Simulation summary

HCl-adsorbed AlN(101̄0) (surface density 6.5 HCl nm⁻², no preadsorbed species), 0.93 nm² supercell; r2SCAN+rVV10 (remark: from a provisional projection); ⟨ICOHP⟩ of Cl–Al bonds, added Cl bound to 1 Al: -7.44 eV; mean Cl-Al bond order (ICOBI) for added Cl bonded to 1 Al: 0.86
Cl adsorbed on clean Al(110), coverage 13.3 nm⁻², 0.90 nm² supercell; r2SCAN+rVV10 (remark: a rebuilt layer, which a real surface needn't reach; from a provisional projection); ⟨ICOHP⟩ of Cl–Al bonds, added Cl bound to 1 Al: -7.29 eV; mean Cl-Al bond order (ICOBI) for added Cl bonded to 1 Al: 0.92